Computed values

Formula, Space group, Case, Method, Remark, Result
YAl3N4, Cm, "vanadium substitutional on aluminum, an ordered alloy, on the 2a site with 4 N neighbours at a mean 1.95 Å, with the pure elements as reservoirs", HSE06, a hybrid suits this metal reservoir poorly; not checked against measurements, "formation energy (E_F = E_g/2) 0.57 eV; thermodynamically stable charge state at E_F = E_VBM + E_g/2 1 e; E_f(q = +2, E_F = E_VBM) -2.56 eV; E_f(q = +1, E_F = E_VBM) -1.29 eV; E_f(q = 0, E_F = E_VBM) 0.60 eV; E_f(q = -1, E_F = E_VBM) 4.14 eV"
amorphous In-Ga-O with In:Ga = 1:2, -, "O atom (bonded to 4 In at 2.18 to 2.31 Å), defect-free, quenched sample 8", r²SCAN, such values missed their lab check; a learned potential made the glass, ¹⁷O quadrupole coupling C_Q (eQV_zz/h) 4.69 MHz; EFG asymmetry parameter η 0.17
"lone Ru adatom at an A step (square microfacet) of Ru(0001), with Mn at every third step-edge site", -, -, transition-state theory on RPBE with PBEsol's prefactor, "the same calculation in r2SCAN+rVV10 missed its lab check on barriers; the added element's arrangement is assumed; the prefactor is assumed, and may be tenfold off", step-down rate per path via exchange with a step-edge atom at 25 °C 29000 s⁻¹; step-down rate per path via exchange with a step-edge atom at 100 °C 1.2e+06 s⁻¹; step-down rate per path via exchange with a step-edge atom at 250 °C 8.6e+07 s⁻¹; step-down rate per path via exchange with a step-edge atom at 400 °C 9.2e+08 s⁻¹
molybdenum interstitial in amorphous As2Se3, -, "charge 0, mean over cells", HSE06 on r2SCAN geometries, "not checked against measurements; a learned potential made the glass; a saddle is unconfirmed; a lower path may be missing; the guest binds to a flaw of the glass in some cells; the glass settles at the lowest site, which raises the barrier", "migration energy barrier to a distance of 10 Å, referenced to the lowest site 2.70 eV"
amorphous In-Ga-Zn-O (In:Ga:Zn = 3:2:1), -, "O atom (neighbours Ga at 1.84 Å (which has 5 O), Ga at 1.87 Å (5 O), Zn at 1.94 Å (5 O); 2.4 Å from the defect) at interstitial H (charge -1; as H on metal; nearest metals In at 1.8 Å, Ga at 2.5 Å, Zn at 2.7 Å, In at 3.0 Å and Ga at 3.1 Å)", HSE06 on r2SCAN geometries, such values missed their lab check; a learned potential made the glass; usually not the lowest form at this charge, ¹⁷O quadrupole coupling C_Q (eQV_zz/h) 5.39 MHz; EFG asymmetry parameter η 0.45
"Hf0.5Zr0.5O2:Ta,N (P21/c monoclinic) with 12.5% cation-site Ta and 6.25% anion-site N", -, "stress-free, one quasi-random Hf14Zr14Ta4O60N4 cell", r2SCAN+rVV10, -, effective coordination of O atoms 3.4; mean bond distance of O to its bonded neighbours 2.126 Å; effective coordination of N atoms 3.8; mean bond distance of N to its bonded neighbours 2.120 Å
amorphous In-Ga oxide (In:Ga = 1:5), -, "O atom (bonded to 3 Ga; 3.99 Å from the defect) at interstitial H (charge -1; as a hydroxyl; nearest metals Ga at 2.4 Å, Ga at 2.6 Å, Ga at 2.7 Å, Ga at 2.7 Å and Ga at 2.8 Å)", r²SCAN, "such values missed their lab check; a learned potential made the glass; metals trap two of the electrons, and in HSE06 such forms are almost never as stable as charge +1", ¹⁷O quadrupole coupling C_Q (eQV_zz/h) 5.67 MHz; EFG asymmetry parameter η 0.29
unmodified AlN (10-10) surface, -, "ordered monolayer of the thiol C12H10S (R-SH → RS* + H*, R = biphenyl-4-yl, H* on a surface anion), 2.59 molecules per nm², 2 per cell", rev-vdW-DF2, this kind of calculation missed its lab check, "z_max(molecules) − z_max(uncoated surface), excluding H atoms 6.8 Å"